Calculated properties

| formula | space group | case | theory | remark | result |
|---|---|---|---|---|---|
| the aqueous cleavage of the Si-O bond of Si(OSiH3)2(SiH3)-OSiH3 (a cluster model of silicon's native oxide) by HF with H3O⁺ | - | 3 further explicit waters, etchant at 1 mol/L, its parts already together, associative path | PBE0-D3(BJ)/SMD//B3LYP-D4 | this method missed its lab check | G(reactant complex) − G(separated reactants) at 25 °C 36.1 kJ/mol; Gibbs free energy of the first transition state (Si-F bond formation and 3 H transfers) relative to the separated reactants at 25 °C 68.6 kJ/mol; Gibbs free energy of the first intermediate (adduct) relative to the separated reactants at 25 °C 54.9 kJ/mol; ΔG of the second intermediate vs. separated reactants (adduct, 25 °C) 54.1 kJ/mol; ΔG(isolated reactants → transition state 2) for cleavage of the Si–O bond at 25 °C 65.1 kJ/mol; G_rel of the product complex (25 °C, reference: infinitely separated reactants) 25.5 kJ/mol |
| Al(iPr-amd)I2 adsorbed on Al-terminated θ-CuAl2(001) | - | iPr-amd: N,N'-diisopropylacetamidinate | rev-vdW-DF2 | some starts fell apart, so it may be short-lived | ΔE_ZPE,ads -0.02 eV; net charge of the adsorbed species by Bader analysis -1.88 e; adsorption-induced work function change at a coverage of one adsorbate per 1.83 nm² -0.35 eV; highest harmonic wavenumber of the adsorbate 3043 cm-1 |
| dissociation of adsorbed cyclo[CH2CH2CH2CH2CH2] into cyclo[CH2CH2CH2CH2CH]* and H* on Co/Si-terminated CoSi(100) | - | - | rev-vdW-DF2 | not checked against measurements | reaction energy with each species adsorbed separately 0.13 eV |
| amorphous SiO2 with 4.1 OH per nm² | - | etch step (*O)2Si(OH)2 + HF(g) + H2O(g) → (*O)2SiF(OH) + H2O(g) + H2O(g) (HF replacing OH, with H2O as the proton's relay), at a site where one Si atom starts bonded to O at 1.60, O at 1.63, O at 1.64, O at 1.64 Å, 1.45 nm² cell | HSE06-D3(BJ)//r²SCAN+rVV10 | not checked against measurements; one patch of a glass that a learned potential made; one site of one small amorphous model; the surface is metastable, as it has a lower form | coadsorption energy of the two molecules before reaction (negative = bound) -1.36 eV; ΔE_rxn (separated reactants → separated products) -0.12 eV; minimum ΔE_rxn over the sites sampled (separated reactants → separated products) -0.27 eV; reaction energy from the separated reactants to the adsorbed products, before desorption -0.94 eV; total desorption energy of both gaseous products 0.82 eV |
| the reaction MoO(CH3)Cl* → MoOCl* + CH3* on Mo(110) | - | - | optB88-vdW//rev-vdW-DF2 | this method puts whole depositions too far uphill | reaction energy with each species adsorbed separately -0.66 eV |
| MoSi2 | I4/mmm | free-standing 1.81 nm thick (110) film, 8 atomic layers, with 5.6 O atoms/nm² adsorbed in an ordered layer on the top face, 300 K, current along [1-1-1], by projection on atomic spheres | r2SCAN meta-GGA | - | G_ads/G_total (ballistic, adsorbed O) 2.4 %; G_layer/G_total (ballistic, layer 1 from the top, Mo/Si) 22.2 %; G_layer/G_total (ballistic, layer 2 from the top, Mo/Si) 7.1 %; G_layer/G_total (ballistic, layer 3 from the top, Mo/Si) 5.3 %; G_layer/G_total (ballistic, layer 4 from the top, Mo/Si) 5.4 %; G_layer/G_total (ballistic, layer 5 from the top, Mo/Si) 5.5 % |
| clean Ru(0001) surface | - | reaction Ru(tmm)(CO)3 → C7H5O3Ru* + H* (by C-H scission; Ru(tmm)(CO)3 = tricarbonyl(trimethylenemethane)ruthenium), 1.01 nm² surface unit cell | rev-vdW-DF2//r²SCAN+rVV10 | r2SCAN+rVV10 missed its lab check on barriers | TS energy relative to separated reactants -3.03 eV |
| Si–H bond oxidation in SiHF2-H by aqueous HO2⁻ | - | extra explicit H2O: 3, etchant: 1 mol/L, reaction type: multistep oxidation | r²SCAN-D4/SMD//B3LYP-D4 | this method missed its lab check | overall free-energy barrier ΔG‡ (25 °C, largest climb from the reactants or any earlier minimum) 78.0 kJ/mol; log10 of the per-bond transition state theory rate in s⁻¹ at 25 °C in 1 M etchant -0.9 |
| Mn-doped Σ9 (221)[1-10] symmetric tilt grain boundary in fcc Ir | - | sitting substitutionally on Ir positions, solute excess counted as 1.13 solute atoms per nm² | LDA + Landauer transport | the same calculation in r2SCAN missed its lab check on pure metals' clean boundaries; what a magnetic solute adds depends strongly on the functional; may not be converged | spin-up specific resistance 1.22 fΩ m²; spin-resolved specific resistance (spin down) 1.33 fΩ m² |
| O-adsorbed RuAl(110) (θ = 1.0 O/nm², initially adsorbate-free surface) | - | surface unit cell of 1.00 nm² | r²SCAN+rVV10 | r2SCAN+rVV10's magnetism here may be an artefact | initial mean Bader charge of surface Ru later bonded to 1 added O -1.83 e; q_Ru from Bader analysis, averaged over surface Ru with 1 bonded added O, after modification -1.19 e; starting mean length of the surviving Ru–Al back bonds at surface Ru to which 1 added O will be bonded 2.577 angstrom; ⟨d(Ru–Al)⟩ of the intact back bonds after modification for surface Ru bonded to 1 of the added O atoms 2.632 angstrom |
| Ta (elemental tantalum) | Im-3m | free-standing 0.5 nm thick (100) film, number of atomic layers N = 3 | PBEsol on rescaled r²SCAN geometries | this method missed its lab check on elements' work functions | Φ 3.85 eV |
| amorphous In-Zn-O with In:Zn = 1:1 | - | O atom (bonded to 3 In and 1 Zn; 2.60 Å from the defect) at an O vacancy holding one H (charge +1; as H on metal; the missing O was bonded to 4 In; nearest metals In at 2.1 Å, In at 2.2 Å, In at 2.2 Å, In at 2.4 Å and Zn at 3.5 Å) | r2SCAN meta-GGA | not checked against measurements; a learned potential made the glass; without the cell's charged background, about 0.2 eV higher per unit of positive charge; with the core hole its sign may differ | initial-state ΔBE(O 1s) vs. the O mean in the defect-free film 0.06 eV; ΔEB(O 1s, initial state) with respect to the same site in the defect-free cell 0.10 eV |
| dissociative electron ionisation of isolated IrF3(OH) (products: IrF3, OH⁺, 2 e⁻) | - | - | ωB97M-V//ωB97X-D3(BJ) | not checked against measurements | 0 K thermochemical threshold energy 16.11 eV |
| gas-phase DI channel e⁻ + AlF2(NH2) → 2e⁻ + AlF(NH2)⁺ + F | - | - | r²SCAN-D4//ωB97X-D3(BJ) | not checked against measurements | 0 K thermochemical threshold energy 14.36 eV |
| tetragonal polymorph of Hf0.5Zr0.5O2 (P42/nmc) with germanium replacing 9.38% of the host cations | - | stress-free, Zr15Hf14Ge3O64 SQS supercell, one configuration | HSE06 on r²SCAN+rVV10 geometries | not checked against measurements | computed VBM–CBM gap (counting any defect levels) 5.88 eV |
| the reaction N2* → 2 N* on Si-terminated PtSi(011) (axes b < a < c) | - | - | harmonic transition-state theory on optB88-vdW//rev-vdW-DF2 | the same calculation in rev-vdW-DF2 missed its lab check on barriers; a structure isn't fully relaxed; the surface itself rearranges; a much lower path may exist | log10 k_fwd (s⁻¹) at 200 °C -23.5; log10 k_fwd (s⁻¹) at 300 °C -17.7; log10 k_fwd (s⁻¹) at 400 °C -13.7; log10 of the reactive sticking coefficient at 300 °C -29.7 |
| two-atom system of uncharged Mn and Lu in free space | - | lowest electronic state found, relative to the separated-atom limit | scalar-relativistic LDA | not checked against measurements | energy relative to the separated atoms at R = 0.7 Å 633.3 eV; energy relative to the separated atoms at R = 0.8 Å 349.9 eV; energy relative to the separated atoms at R = 0.9 Å 197.3 eV; energy relative to the separated atoms at R = 1 Å 113.8 eV; energy relative to the separated atoms at R = 1.1 Å 66.21 eV; energy relative to the separated atoms at R = 1.2 Å 38.13 eV |
| gaseous AlCl(OH2)⁻ | - | doublet, in loosely held pieces, anion of: aquachloroaluminium | ωB97X-D3(BJ) | - | zero-point energy EZP 0.663 eV; lowest harmonic wavenumber ν̃_min 82 cm-1; maximum harmonic vibrational wavenumber 3812 cm-1 |
| 3C-gallium monophosphide | - | Mg on the Ga site | HSE06 hybrid DFT | not checked against measurements | maximum stable charge state 0.00 e; lowest stable charge state -1 e |
| amorphous oxide with a metal composition of In:Ga:Zn = 1:3:6 | - | O atom (bonded to 1 Ga and 3 Zn at 1.84 to 2.11 Å), undefected host, quenched structure no. 4 | r2SCAN meta-GGA | such values missed their lab check; a learned potential made the glass | ¹⁷O NMR quadrupolar coupling parameter C_Q -3.45 MHz; quadrupole asymmetry parameter η 0.36 |
| rhombohedral lithium metaniobate | R3c | W interstitial defect | r²SCAN with HSE06 band edges | a lower state may be missing; a further charge may be stable | lowest stable charge state 0.00 e |
| diamond (carbon) | - | Ti interstitial defect, neutral charge state, defect density 1×10²⁰ cm⁻³ | HSE06 (partly with r²SCAN force constants) + T-matrix and Boltzmann transport | the same calculation in r2SCAN missed its lab check; from a small supercell, whose images affect the defect strongly | κph at 300 K for a 20 nm phonon-boundary scattering length 54.3 W/m·K; κph at 300 K for a 100 nm phonon-boundary scattering length 122 W/m·K; κph at 300 K for a 1000 nm phonon-boundary scattering length 224 W/m·K |
| two-atom system of uncharged V and Ga in free space | - | lowest electronic state found, relative to the separated-atom limit | scalar-relativistic CCSD(T) | not checked against measurements | energy relative to the separated atoms at R = 0.6 Å 641.2 eV; energy relative to the separated atoms at R = 0.7 Å 374.5 eV; energy relative to the separated atoms at R = 0.8 Å 233.3 eV; energy relative to the separated atoms at R = 0.9 Å 149.8 eV; energy relative to the separated atoms at R = 1 Å 95.88 eV; energy relative to the separated atoms at R = 1.1 Å 61.13 eV |
| SiH* on Co(0001) | - | 0.85 nm² surface supercell | rev-vdW-DF2 | not checked against measurements | average formation energy per adsorbate at a coverage of 1.2 nm⁻², relative to gas-phase SiH4 and H2 -0.99 eV; average formation energy per adsorbate at a coverage of 9.4 nm⁻², relative to gas-phase SiH4 and H2 -1.29 eV; average formation energy per adsorbate at a coverage of 11.8 nm⁻², relative to gas-phase SiH4 and H2 -1.09 eV; average formation energy per adsorbate at a coverage of 14.1 nm⁻², relative to gas-phase SiH4 and H2 -0.96 eV; average formation energy per adsorbate at a coverage of 15.3 nm⁻², relative to gas-phase SiH4 and H2 -0.85 eV; average formation energy per adsorbate at a coverage of 18.8 nm⁻², relative to gas-phase SiH4 and H2 -0.23 eV |
| clean (2×2)-reconstructed GaN(0001) with gallium adatoms | - | reaction SiH4(g) → SiH3* + H* (dissociative adsorption; SiH3 goes to the Ga adatom and H to the Ga rest atom) at an adatom and the nearest rest atom (bare Ga and bare Ga), surface cell area 1.05 nm² | r²SCAN+rVV10 | not checked against measurements; other bonds change too; the product isn't quite the equation's | reaction energy relative to the separated reactants -1.38 eV |
| gaseous LaCl3(AsH3)⁺ | - | doublet, cation of: (arsine)trichlorolanthanum | ωB97X-D3(BJ) | - | center–ligand internuclear distance R(La–Cl) 2.582 angstrom; distance between La and As 3.246 angstrom; smallest As–La–Cl valence angle 60 deg; largest ∠As–La–Cl 61 deg; min ∠Cl-La-Cl 97 deg; largest ∠Cl–La–Cl 98 deg |
| O on the S sublattice in 2D Janus MoSSe (2H, free-standing monolayer) | - | - | dielectric-dependent range-separated hybrid r²SCAN | a charge is only barely stable | most stable charge state for EF at midgap 0.00 e; highest stable charge state 1 e; most negative stable charge state 0.00 e |
| gaseous AlH2(CH3) | - | - | ωB97X-D3(BJ) | - | μ_tot 0.82 D |
| unsupported 8-cation-layer (101) slab cleaved from ferroelectric o-HfO2 (Pca21) | - | top and bottom surfaces each with 3 adsorbed HF per 36 Å² cell, polar direction c | one-shot HSE06 on r²SCAN+rVV10 orbitals and geometries | not checked against measurements; it may have no barrier to the lower form; sensitive to the arrangement of H; only metastable; the k-mesh can miss a band edge | ionization energy at the positive polar face 6.87 eV; ionization potential (IP) of the negative polar face 8.94 eV; depth of the conduction band minimum below the vacuum level of the positive polar face 1.76 eV; electron affinity of the negative polar surface 3.83 eV; computed VBM–CBM gap (counting any surface states) 5.11 eV |
| CoSi2 (cobalt disilicide) | Fm-3m | free-standing 1.24 nm thick (100) film, 9 atomic planes, Si termination on each side, ordered Cl adsorption on the top surface at 7.1 atoms nm⁻² | r2SCAN meta-GGA | this method missed its lab check on elements' work functions | mean work function φ (upper and lower surfaces) 5.16 eV |
| gas-phase dissociative ionization e⁻ + SnH2(thf) → SnH(thf) + H⁺ + 2 e⁻ | - | thf: tetrahydrofuran | ωB97M-V//ωB97X-D3(BJ) | not checked against measurements | 0 K thermochemical threshold energy 16.22 eV |
| gaseous Cu(OMe)2 | - | name: dimethoxocopper | PBE0-D3(BJ)//ωB97X-D3(BJ) | not checked against measurements; a ground state's spin is unsure | adiabatic IP 8.62 eV |